Computed values

At the r2SCAN meta-GGA level, the Ga_Al substitutional defect at the Σ5(210)[001] STGB in fcc Al (Ga boundary coverage Γ = 1/(0.18 nm²), extension normal to the boundary at 0 K with the in-plane lattice clamped, bicrystal with 32 sites, least width 4.0 Å and 15 Å between adjacent boundaries, its length with clean boundaries defining zero strain) shows a distance between the Al-Al neighbours that the load stretches most (at 0% strain) of 3.07 Å and a largest inscribed sphere radius at 0% strain, with atoms treated as points of 2.3 Å.